| compound | symmetry | case | theory | remark | volume [Å³ per atom] |
|---|---|---|---|---|---|
| SnSi2O6 | C2 | -1.2% biaxial strain in the (010) plane | rigid-ion Morse (force field) | doubtful: it relaxed to a cell whose proportions differ from the given one's by over 8% | 14.5 |
| Ga3AlN2P2 | Cm | - | PET-MAD-S 1.6 (machine-learned potential) | - | 15.3 |
| InB7P8 | Pmm2, #25 | - | r2SCAN+D3(BJ) | - | 17.2 |
| Co2Ni6Si3Ge | P3m1, #156 | under 5 GPa | GFN1-xTB (tight binding) | - | 11.3 |